First-principles data

| Formula | Case | Functional | Remark | Result |
|---|---|---|---|---|
| unsupported 8-cation-layer ZrO<sub>2</sub> (101) slab cleaved from the centrosymmetric orthorhombic Pbcn phase | Miller indices referred to a 5.0 × 5.6 × 5.2 Å cell, 3 H<sub>2</sub>O adsorbed per 41 Å² surface cell on each side | r2SCAN on r2SCAN+rVV10 geometries | not checked against measurements | energy of the uncleaved crystal above the bulk monoclinic phase (space group P21/c) 125.9 meV per cation |
| vacuum-separated Hf<sub>0.5</sub>Zr<sub>0.5</sub>O<sub>2</sub> (101) slab containing 8 cation planes and constructed from the non-centrosymmetric orthorhombic structure (space group Pca2_1) | polar along c, Hf and Zr ordered in alternate layers, after adsorption of 1 H<sub>2</sub>O on each face of the 37 Å² cell | LDA on r2SCAN+rVV10 geometries | not checked against measurements | energy of the uncleaved crystal above the bulk monoclinic phase (space group P21/c) 43.3 meV per cation |
| vacuum-separated HfO<sub>2</sub> (011) slab containing 8 cation planes and constructed from the non-centrosymmetric orthorhombic structure (space group Pca2_1) | polar c axis, 1×2 supercell, 1 F⁻ adsorbed on the positive surface and as many O replaced by F on the negative surface per 74 Å² cell | LDA on r2SCAN+rVV10 geometries | not checked against measurements | energy of the uncleaved crystal above the bulk monoclinic phase (space group P21/c) 48.6 meV per cation; electron potential energy in vacuum outside the positive polar surface minus that outside the negative one -0.37 eV |